Simulation summary

Compound	Space group	System	Theory	Remark	Result
rhombohedral Al2O3(0001) slab	R-3c	corundum structure, 17.3 Å thick slab, Al-terminated on both sides, relaxed (1×1) surface cell, cleaved between atomic planes 0.48 Å apart	r²SCAN	may be a surface state	binding energy of the highest occupied state relative to the vacuum level 6.64 eV
cubic SiC(1 1 0) slab	F-43m	bulk cleaved between atomic layers separated by 1.54 Å, 18.5 Å slab with Si and C in each outermost layer, after relaxation in the 1×1 in-plane cell	r²SCAN	may be a surface state	binding energy of the highest occupied state relative to the vacuum level 5.66 eV
MgAl2O4	Fd-3m	(100) surface, spinel structure, 16.2 Å slab, relaxed in the 1×1 cell, a corrugated cut whose sides interlock by 0.22 Å, with O outermost on both sides	r²SCAN	the slab may have begun to change phase, so it may depend on the thickness; may be a surface state	binding energy of the highest occupied state relative to the vacuum level 7.57 eV
cubic Si	Fd-3m	cleavage fracture along a (111) sheet of H_i defects, H on the relaxed fracture surface, cleaved across a 2.36 Å interplanar gap, 7.8 H atoms/nm² in the plane (1 per primitive planar cell), neutral supercell	r²SCAN	may be a surface state	E_vac − E_HOMO for the surface with H 4.55 eV
LiNbO3	R3c	(11-20) surface, LiNbO3-type structure, 15.4 Å slab, relaxed in the 1×1 cell, a corrugated cut whose sides interlock by 0.73 Å, with O outermost on both sides	r²SCAN	a lower structure may be missing; may be a surface state	binding energy of the highest occupied state relative to the vacuum level 8.26 eV
cubic BaF2(1 1 0) slab	Fm-3m	fluorite, relaxed 1×1 slab, thickness 15.3 Å, interlayer spacing at the cut 2.19 Å, mixed Ba–F termination on both faces	r²SCAN	may be a surface state	binding energy of the highest occupied state relative to the vacuum level 6.71 eV
InP	F-43m	cleavage through a sheet of interstitial H in the (110) plane, 4.05 H per nm² or 1 per primitive cell of the plane, neutral cell, cut between atomic planes 2.09 Å apart, with In and P outermost on both sides, with H on the relaxed surface after cleaving	r²SCAN	may be a surface state	E_vac − E_HOMO for the surface with H 4.38 eV
cubic CaF2(1 1 1) slab	Fm-3m	fluorite structure, 15.7 Å thick slab, relaxed (1×1) surface cell, cleaved between atomic planes 1.57 Å apart, F-terminated on both sides	r²SCAN	may be a surface state	binding energy of the highest occupied state relative to the vacuum level 8.50 eV
ZnSe	F-43m	(110) surface, 18.0 Å slab, relaxed in the 1×1 cell, cut between atomic planes 2.00 Å apart, with Zn and Se outermost on both sides	r²SCAN	may be a surface state	binding energy of the highest occupied state relative to the vacuum level 5.96 eV
cubic CdTe(1 1 0) slab	F-43m	bulk cleaved between atomic layers separated by 2.32 Å, 18.5 Å slab with Cd and Te in each outermost layer, after relaxation in the 1×1 in-plane cell	r²SCAN	may be a surface state	binding energy of the highest occupied state relative to the vacuum level 5.53 eV